Simulation summary

[HSE06] Sr2TlGa3P4 (Cm): calculated E_gap = 0.58 eV
[r2SCAN] Sc3Sn (P63/mmc), on the lattice of Ti3Sn: calculated E_gap = 0.00 eV
[r²SCAN0] ordered Ga0.75Al0.25P (P3m1), on the lattice of Ga3AlAs4: calculated E_gap = 2.77 eV
[LDA] FeB-type hafnium monosilicide (Pnma), at 5 GPa: calculated E_gap = 0.00 eV